Calculated properties

PBEsol predicts that BeCdSe2 (110) (No. 122) (film thickness 6.0 Å) has a calculated electronic band gap of 2.29 eV.